We ran r²SCAN+rVV10//rev-vdW-DF2 on the reaction HCOOH* → CHOH* + O* on Rh(111) precovered with 1.9 (Cp) per nm² (1.57 nm² cell) (remark: the same calculation in rev-vdW-DF2 missed its lab check on clean surfaces' barriers; the slab's lower magnetic state isn't used; the clean surface's cell may differ in width) and found that its change in transition-state energy from the clean surface, with both energies relative to the gas is -0.05 eV.

When the reaction MoO2(acac)2* → MoO2(acac)* + acac* on Mo(110) precovered with 11.4 Si per nm² (1.75 nm² cell, acac: acetylacetonate) is calculated with optB88-vdW//rev-vdW-DF2 (remark: the same calculation in rev-vdW-DF2 missed its lab check on clean surfaces' barriers; the barrier may be too high, as the path starts above the reactants' lowest state; DFT didn't follow the whole path; it binds differently on the clean surface), the change in transition-state energy from the clean surface, with both energies relative to the gas is 3.62 eV.